Computed values

| Formula | Case | Method | Maximum long-time d-shell magnetic moment in the paramagnetic phase [μB] | max. instantaneous d moment [μB] |
|---|---|---|---|---|
| spinel Ni2GeO4 | P-on-Ge substitution (P_Ge), sublattice concentration 1/8 | PBEsol+DMFT | 1.879 | 1.912 |